Computed values

1. BaPt2P in I4_1/amd, no. 141, (110) in-plane biaxial strain of +3%: GGA-PBEsol density of states within about 0.2 eV of the Fermi energy 0.333 states/eV per atom, ΔE vs. the undeformed cell 15.40 meV/atom, mean in-plane normal stress in the tension-positive convention 3.254 GPa
2. HfZrTi2Nb4Ge4 in Amm2, no. 38, +1% [100] uniaxial strain: vdW-DF2 calculated band gap 0.00 eV